Computed values

Compound & Symmetry & System & Method & Remark & Shortest Ga-Sb bond (at the Ga core) [Å] & Longest Ga-Sb bond (at the Ga core) [Å] & Ga-Ga bond length (at the Ga core) [Å] \\
\hline
gallium antimonide & F$\bar{4}$3m, cubic & perfect a/2⟨110⟩ edge dislocation with a ⟨110⟩ line on {001}, Burgers vector 1/2⟨110⟩, line along ⟨110⟩, glide plane (001), core structure: 5/7 ring, dipole array with cores 22 Å apart & r²SCAN & not checked against measurements; the cell has little or no gap, so it may not be converged; the crystal between the cell's cores is strongly sheared & 2.57 & 2.89 & 2.46 \\